Calculated properties

According to TASK, the (11-20) face of Hf2PtNiSi2 (R3m) (10.4 Å film) has a VBM depth below vacuum of 3.72 eV.
At the r2SCAN+SOC level, the (10-10) surface of CaMgAu2 (R-3m) (9.4 Å film) shows an E_vac − E_F of 3.29 eV.
According to DFT (r2SCAN), the (1 0 0) face of Mg2HgZnS4 (I-42m) (8.5 Å film) has a surface energy σ of 1.04 J/m².
According to DFT (r2SCAN), the (11-20) surface of HfNbWC3 (P3m1) (9.5 Å film) has an E_vac − E_F of 3.68 eV.
At the DFT (LDA) level, the (0 1 0) face of Cs2PdS2 (Immm) (18.4 Å film) shows a VBM depth below vacuum of 3.71 eV.
According to hybrid DFT (HSE06), the (1 0 0) face of Y2Pt2Sn (P4/mbm) (11.4 Å film) (remark: doubtful: it includes the strain energy of another functional's geometry) has a surface energy σ of 1.40 J/m².
At the DFT (r2SCAN) level, a neutral Pd-site vacancy in BaPdBiSb (P21/m) (32-atom cell) shows a N(E) within ~0.4 eV of E_F of 0.398 states/eV per atom.
At the DFT-PBEsol level, a neutral Ag-site vacancy (next to 8 Ag, 1 Mg and 3 Y) in MgYAg6 (C2/m) (32-atom cell, from the pure elements) shows an E_f of 0.88 eV.
According to PBEsol+D3(BJ), the (11-20) face of MgZn4S4Te (R3m) (5.9 Å film) has a surface energy σ of 0.76 J/m².
According to DFT-PBEsol, La2AlSi (Amm2) has a formation energy per atom of -0.59 eV per atom.
According to hybrid DFT (HSE06), the (1 0 1) face of CoNi4Cu (P4/mmm) (4.8 Å film) (remark: doubtful: it includes the strain energy of another functional's geometry) has a surface energy σ of 1.52 J/m².
According to vdW-DF, CoIrCu4In6 (C2/m) (remark: doubtful: it includes the strain energy of another functional's geometry) has a formation energy per atom of 0.25 eV per atom.
According to BEEF-vdW, the (0 0 1) face of NaScGe2O6 (C2/c) (5.3 Å film) has a calculated direct gap E_g,dir of 2.285 eV.
At the DFT (r2SCAN) level, the (1 0 0) face of Cs2RbNbOF5 (I4mm) (9.9 Å film) (remark: doubtful: the average over energy may be far from the value at the Fermi level itself, and can even change the other way) shows a N(E) within ~0.2 eV of E_F of 0.600 states/eV per atom.
According to SOGGA11, neutral Co on the Sn site in Fe2CoSnN (P4/mmm) (30-atom cell) has a N(E) within ~0.4 eV of E_F of 0.965 states/eV per atom, a spin polarization near E_F of -18.34 %, a net spin magnetisation per cell of 23.67 μB and a largest atomic spin magnetic moment of 1.921 μB.
According to DFT (r2SCAN), Cs2Te3 (Immm) has a formation energy per atom of -0.91 eV per atom.
At the DFT-PBEsol level, MgPd3Au3 (P63/m) shows an elastic modulus C33 of 255.9 GPa, an elastic modulus C44 of 33.91 GPa, a Poisson's ratio (Hill) of 0.365, a polycrystalline longitudinal sound velocity of 4.003 km s⁻¹, a shear sound speed (polycrystalline) of 1.848 km s⁻¹ and a Debye temperature derived from elastic moduli of 246.6 K.
According to rMS-RPBEl, ZrAuAl2 (Cmcm) (remark: doubtful: it includes the strain energy of another functional's geometry) has a formation energy per atom of -0.62 eV per atom.
At the MACE-MPA-0 (machine-learned potential) level, Se on the S site (site 1 of 3) in wurtz-stannite Cu2CdSiS4 (1 in 16) shows an energy of substitution of 0.31 eV.
At the r2SCAN+D4 level, the (100) surface of GaAlNAs (Pmn21) (6.9 Å film) shows a surface energy σ of 0.88 J/m².
At the TM level, Cu2TeSe3 (Cc) (remark: doubtful: it includes the strain energy of another functional's geometry) shows a formation energy per atom of 0.03 eV per atom.
Experiment gives HfO2 (phase not stated) a band gap of 5.9 eV. According to HISS+SOC, HfO2 (P42/nmc) has a calculated band gap of 7.16 eV.
At the r2SCAN+rVV10 level, a 2D slab of NbMoSe2Te2 (Cm) (1 layer) (remark: doubtful) shows an E_vac − E_F of 5.08 eV.
At the rev-vdW-DF2 level, a neutral In vacancy (next to 1 Ga, 4 In and 7 Mg) in Mg4In5Ga (P-1) (30-atom cell) shows a N(E) within ~0.4 eV of E_F of 0.394 states/eV per atom.
At the r2SCAN+SOC level, the (100) surface of Zr3SiN (Cmcm) (5.1 Å film) shows a N(E) within ~0.2 eV of E_F of 0.726 states/eV per atom.
According to hybrid DFT (HSE06), the (100) surface of AgCuIn2S4 (I-42m) (8.5 Å film) has a surface energy σ of 0.93 J/m².
According to DFT (LDA), the (1 0 1) face of LaTi2Ga4 (I4/mmm) (12.7 Å film) (remark: doubtful: it includes the strain energy of another functional's geometry) has a surface energy σ of 1.45 J/m².
According to DFT (LDA), Ge substituting for Se (6-fold site) in Sb2Se2Te (R3m) (1 in 14) (remark: doubtful: it includes the strain energy of another functional's geometry) has an energy of substitution of 1.69 eV.
At the DFT-PBEsol level, Pt3Cu5 (R-3m) shows a N(E) within ~0.4 eV of E_F of 0.532 states/eV per atom.
At the r2SCAN+rVV10 level, a neutral B-site vacancy in AlB2-type MoB2 (24-atom cell) (remark: doubtful: the average over energy may be far from the value at the Fermi level itself, and can even change the other way) shows a N(E) within ~0.4 eV of E_F of 0.435 states/eV per atom.
According to hybrid DFT (HSE06), C on the As site (site 1 of 2) in Nb4AsP3 (Cm) (1 in 4) (remark: doubtful: it includes the strain energy of another functional's geometry) has an energy of substitution of 2.31 eV.
At the hybrid DFT (HSE06) level, the (101) surface of MnAu4Ag (P4/mmm) (6.3 Å film) (remark: not the ground state) shows an E_vac − E_F of 4.67 eV.